Computed values

Within HSE06 on r²SCAN+rVV10 geometries, polar orthorhombic (Pca21) Hf0.5Zr0.5O2 with Ga on 6.25% of the cation sites and compensating vacancies on 1.56% of the O sites (clamped to the polar phase's (001) plane at -2% biaxial strain, in its own lowest orientation, one quasi-random Hf15Zr15Ga2O63 cell) (remark: not checked against measurements) is found to have a highest occupied level relative to that of the polar Pca2_1 film, aligned at the anions of -0.08 eV and a conduction band edge relative to that of the polar Pca21 film, with levels aligned at the anions of -0.21 eV.

Within HSE06 on r²SCAN+rVV10 geometries, Pca2₁ ZrO2 (polar-phase (111) in-plane lattice, ε∥ = -3%, this phase in its lowest-energy epitaxial orientation) (remark: not checked against measurements) is found to have a highest occupied level relative to that of the polar Pca2_1 film, aligned at the anions of 0.00 eV and a conduction band edge relative to that of the polar Pca21 film, with levels aligned at the anions of 0.01 eV.

Within HSE06 on r²SCAN+rVV10 geometries, polar orthorhombic ZrO2 (space group 29) with cation-site Y at 6.25% and compensating O vacancies on 1.56% of the O sublattice (polar-phase (001) in-plane lattice, ε∥ = -3%, this phase in its lowest-energy epitaxial orientation, single quasirandom Zr30Y2O63 supercell) (remark: not checked against measurements) is found to have a highest occupied level relative to that of the polar Pca2_1 film, aligned at the anions of -0.16 eV and a conduction band edge relative to that of the polar Pca21 film, with levels aligned at the anions of -0.11 eV.

Within HSE06 on r²SCAN+rVV10 geometries, HfO2 in the tetragonal P42/nmc phase (polar-phase (001) in-plane lattice, ε∥ = -1%, this phase in its lowest-energy epitaxial orientation) (remark: not checked against measurements) is found to have a highest occupied level relative to that of the polar Pca2_1 film, aligned at the anions of -0.14 eV and a conduction band edge relative to that of the polar Pca21 film, with levels aligned at the anions of 0.04 eV.

Within HSE06 on r²SCAN+rVV10 geometries, Ti:Hf0.5Zr0.5O2 in the antipolar Pbca phase, 6.25 cation% Ti (polar-phase (001) in-plane lattice, ε∥ = -1%, this phase in its lowest-energy epitaxial orientation, single quasirandom Hf15Zr15Ti2O64 supercell) (remark: not checked against measurements) is found to have a highest occupied level relative to that of the polar Pca2_1 film, aligned at the anions of -0.13 eV and a conduction band edge relative to that of the polar Pca21 film, with levels aligned at the anions of -0.13 eV.

Within HSE06 on r²SCAN+rVV10 geometries, Mg-doped monoclinic Hf0.5Zr0.5O2 (P21/c) with Mg on 3.12% of cation sites and charge-compensating vacancies on 1.56% of O sites (polar-phase (001) in-plane lattice, ε∥ = -2%, this phase in its lowest-energy epitaxial orientation, single quasirandom Zr16Hf15MgO63 supercell) (remark: not checked against measurements) is found to have a highest occupied level relative to that of the polar Pca2_1 film, aligned at the anions of -0.08 eV and a conduction band edge relative to that of the polar Pca21 film, with levels aligned at the anions of 0.05 eV.

polar orthorhombic (Pca21) Hf0.5Zr0.5O2 (clamped to the polar phase's (111) plane at +3% biaxial strain, in its own lowest orientation, one quasi-random Hf16Zr16O64 cell) was studied in HSE06 on r²SCAN+rVV10 geometries (remark: not checked against measurements), where its highest occupied level relative to that of the polar Pca2_1 film, aligned at the anions equals 0.00 eV and its conduction band edge relative to that of the polar Pca21 film, with levels aligned at the anions equals 0.00 eV.

ZrO2 + 3.12 at.% Ba (cation basis), orthorhombic Pbca, antipolar, with 1.56% of O sites empty to balance the dopant charge (polar-phase (111) in-plane lattice, ε∥ = -2%, this phase in its lowest-energy epitaxial orientation, single quasirandom Zr31BaO63 supercell) was studied in HSE06 on r²SCAN+rVV10 geometries (remark: not checked against measurements), where its highest occupied level relative to that of the polar Pca2_1 film, aligned at the anions equals -0.06 eV and its conduction band edge relative to that of the polar Pca21 film, with levels aligned at the anions equals 0.00 eV.

polar orthorhombic ZrO2 (space group 29) with cation-site Sr at 3.12% and compensating O vacancies on 1.56% of the O sublattice (polar-phase (001) in-plane lattice, ε∥ = 0%, this phase in its lowest-energy epitaxial orientation, single quasirandom Zr31SrO63 supercell) was studied in HSE06 on r²SCAN+rVV10 geometries (remark: not checked against measurements), where its highest occupied level relative to that of the polar Pca2_1 film, aligned at the anions equals 0.00 eV and its conduction band edge relative to that of the polar Pca21 film, with levels aligned at the anions equals 0.00 eV.

La-doped monoclinic Hf0.5Zr0.5O2 (P21/c) with La on 6.25% of cation sites and charge-compensating vacancies on 1.56% of O sites (polar-phase (111) in-plane lattice, ε∥ = 0%, this phase in its lowest-energy epitaxial orientation, single quasirandom Hf15Zr15La2O63 supercell) was studied in HSE06 on r²SCAN+rVV10 geometries (remark: not checked against measurements; the monoclinic phase is strongly distorted), where its highest occupied level relative to that of the polar Pca2_1 film, aligned at the anions equals -0.02 eV and its conduction band edge relative to that of the polar Pca21 film, with levels aligned at the anions equals -0.06 eV.

m-phase ZrO2 (P21/c) with a germanium content of 6.25% of all cations (polar-phase (111) in-plane lattice, ε∥ = -1%, this phase in its lowest-energy epitaxial orientation, single quasirandom Zr30Ge2O64 supercell) was studied in HSE06 on r²SCAN+rVV10 geometries (remark: not checked against measurements; the monoclinic phase is strongly distorted), where its highest occupied level relative to that of the polar Pca2_1 film, aligned at the anions equals -0.16 eV and its conduction band edge relative to that of the polar Pca21 film, with levels aligned at the anions equals -0.01 eV.

silicon-doped Hf0.5Zr0.5O2 in the polar Pca2_1 phase, Si on 6.25% of cation sites (polar-phase (111) in-plane lattice, ε∥ = -2%, this phase in its lowest-energy epitaxial orientation, single quasirandom Hf15Zr15Si2O64 supercell) was studied in HSE06 on r²SCAN+rVV10 geometries (remark: not checked against measurements), where its highest occupied level relative to that of the polar Pca2_1 film, aligned at the anions equals 0.00 eV and its conduction band edge relative to that of the polar Pca21 film, with levels aligned at the anions equals 0.00 eV.

Within HSE06 on r²SCAN+rVV10 geometries, Mg-doped monoclinic ZrO2 (P21/c) with Mg on 3.12% of cation sites and charge-compensating vacancies on 1.56% of O sites (polar-phase (001) in-plane lattice, ε∥ = +1%, this phase in its lowest-energy epitaxial orientation, single quasirandom Zr31MgO63 supercell) (remark: not checked against measurements) is found to have a highest occupied level relative to that of the polar Pca2_1 film, aligned at the anions of -0.07 eV and a conduction band edge relative to that of the polar Pca21 film, with levels aligned at the anions of -0.07 eV.

Within HSE06 on r²SCAN+rVV10 geometries, aluminum-doped tetragonal ZrO2 (space group P42/nmc) with Al on 6.25% of its cation sites and compensating vacancies on 1.56% of its O sites (polar-phase (111) in-plane lattice, ε∥ = 0%, this phase in its lowest-energy epitaxial orientation, single quasirandom Zr30Al2O63 supercell) (remark: not checked against measurements) is found to have a highest occupied level relative to that of the polar Pca2_1 film, aligned at the anions of -0.12 eV and a conduction band edge relative to that of the polar Pca21 film, with levels aligned at the anions of 0.12 eV.

aluminum-doped tetragonal HfO2 (space group P42/nmc) with Al on 6.25% of its cation sites and compensating vacancies on 1.56% of its O sites (polar-phase (111) in-plane lattice, ε∥ = +1%, this phase in its lowest-energy epitaxial orientation, single quasirandom Hf30Al2O63 supercell) was studied in HSE06 on r²SCAN+rVV10 geometries (remark: not checked against measurements; the tetragonal cell is distorted, and is tetragonal only on average), where its highest occupied level relative to that of the polar Pca2_1 film, aligned at the anions equals -0.08 eV and its conduction band edge relative to that of the polar Pca21 film, with levels aligned at the anions equals 0.54 eV.

non-polar orthorhombic (Pbcn) HfO2 with Mg on 3.12% of the cation sites and compensating vacancies on 1.56% of the O sites (clamped to the polar phase's (001) plane at -3% biaxial strain, in its own lowest orientation, one quasi-random Hf31MgO63 cell) was studied in HSE06 on r²SCAN+rVV10 geometries (remark: not checked against measurements), where its highest occupied level relative to that of the polar Pca2_1 film, aligned at the anions equals -0.37 eV and its conduction band edge relative to that of the polar Pca21 film, with levels aligned at the anions equals -0.27 eV.